Simulation summary

GGA-PBEsol gives PtK2C2(11-20) (space group P-3m1) (5.1 Å thick film) a CBM depth below vacuum of 0.56 eV.
r2SCAN meta-GGA predicts that the point defect Au_Sn in Zr2SnBaO6 (space group Pmm2) (on 1 of 4 sublattice sites) has a M_tot per cell of 1 μB and a largest local magnetic moment (spin contribution) of 0.216 μB.
GGA-PBEsol predicts that Al2Ga(0 0 1) (space group C2/c) (6.9 Å thick film) has an E_surf of 0.76 J/m2.
MACE-MPA-0 (machine-learned potential) predicts that Zr2GeSi3N8 (space group C2/m) has a compression modulus of 223 GPa.